At the RPBE level, C at the asymmetric 35.4° grain boundary (1 -4 1)/(-11 -4 5) (Σ27) in bcc Mo (lowest-energy configuration found, 1.58 solute atoms/nm²) (remark: not checked against measurements; the solute changed the boundary's structure) shows a per-solute average segregation energy vs. the ground-state site in bulk Mo, negative if bound of -2.59 eV.